Computed values

Compound & Case & Functional & Remark & Result \\
\hline
MeCp adlayer on the Rh(100) surface & supercell area of 1.16 nm² & optB88-vdW//rev-vdW-DF2 & not checked against measurements; a forced packing, past saturation & mean formation energy per adsorbate (4.3 per nm², against CH4(g) and H2(g)) 5.19 eV \\
CH3C overlayer on the Al/Cu-terminated η2-CuAl(001) surface, indexed with b < c < a & supercell area of 1.23 nm² & RPBE//rev-vdW-DF2 & not checked against measurements & mean formation energy per adsorbate (0.8 per nm², against CH4(g) and H2(g)) 2.70 eV; mean formation energy per adsorbate (4.1 per nm², against CH4(g) and H2(g)) 2.74 eV \\
an adlayer of atomic O on Al-terminated D023-ZrAl3(110) & 1.47 nm² cell & r²SCAN+rVV10//rev-vdW-DF2 & not checked against measurements & mean formation energy per adsorbate (0.7 per nm², against O2(g)) -4.40 eV \\
adlayer of atomic C on Al/Cu-terminated θ-CuAl2(101) & supercell area of 1.41 nm² & rev-vdW-DF2 & not checked against measurements; the surface itself rearranges; lies above a mixture of thinner and denser layers in rev-vdW-DF2 & mean formation energy per adsorbate (2.1 per nm², against CH4(g) and H2(g)) 2.08 eV; mean formation energy per adsorbate (4.3 per nm², against CH4(g) and H2(g)) 2.03 eV; mean formation energy per adsorbate (6.4 per nm², against CH4(g) and H2(g)) 2.04 eV \\